Simulation summary

compound, system, functional, remark, result
short-circuited NiAl/KNbO₃/NiAl (001) heterostructure with Ni-terminated NiAl and with KNbO₃ in the tetragonal P4mm phase, "17 cation layers, KO-terminated, CsCl-type NiAl strained to match the film, abrupt interfaces, single domain", PBEsol with a finer k-mesh on r²SCAN+rVV10 geometries, "the same calculation in r2SCAN+rVV10 missed its lab check; a band edge is near the Fermi level in r2SCAN+rVV10, so carriers may spill into the film; includes any change in the interface's bonding", change in the electron barrier on polarization switching (pointing away from the electrode minus toward it) 0.67 eV
wurtzite Al₀.₆₇Sc₀.₃₃N (0001) film sandwiched between short-circuited RuO₂-terminated SrRuO₃(001) electrodes, "8 cation planes thick, ordered alloy with zigzag chains of the rarer cation, cubic perovskite SrRuO3 strained to fit the film, single domain", PBEsol with a finer k-mesh on r²SCAN+rVV10 geometries, "the same calculation in r2SCAN+rVV10 missed its lab check; the electrode is strained by up to 6.2%; an electrode reconstructed; an interface reacted; a band edge is near the Fermi level in r2SCAN+rVV10, so carriers may spill into the film; includes any change in the interface's bonding", change in the electron barrier on polarization switching (pointing away from the electrode minus toward it) 1.23 eV
a shorted capacitor of wurtzite AlN (0001) between Mo-ended MoN(0001) electrodes, "8 cation planes thick, NiAs-type MoN strained to fit the film, abrupt single-domain model", r²SCAN+rVV10, this method missed its lab check; includes any change in the interface's bonding, "change in the electron barrier on polarization switching (pointing away from the electrode minus toward it) -0.65 eV; change in the electron barrier on polarization switching (pointing away from the electrode minus toward it, scaled to a thick film) -0.63 eV; effective screening length -0.021 Å"
short-circuited Co(0001)/wurtzite AlN(0001)/Co(0001) capacitor, "8 cation planes thick, hcp Co strained to fit the film, abrupt single-domain model", PBEsol on r²SCAN+rVV10 geometries, the same calculation in r2SCAN+rVV10 missed its lab check; an electrode reconstructed; includes any change in the interface's bonding, change in the electron barrier on polarization switching (pointing away from the electrode minus toward it) -0.09 eV